Computed values

Hf3Br2Cl4 (space group No. 156) ((0001)-plane biaxial strain: -1.5%) was studied in HSE06+D3, where its calculated smallest valence-to-conduction band gap at the same k-point equals 2.093 eV, its harmonic average of the effective mass of holes over crystal directions equals 0.517 m₀, its total energy per atom referenced to zero strain equals 6.130 meV atom⁻¹ and its average in-plane stress (σ_xx + σ_yy)/2 (tensile > 0) equals -2.842 GPa.
Zr2Pt2Te3Se5 (space group No. 6) was studied in r2SCAN+rVV10, where its density of electronic states g(E) within roughly 0.4 eV on either side of the Fermi level equals 0.184 states/eV per atom.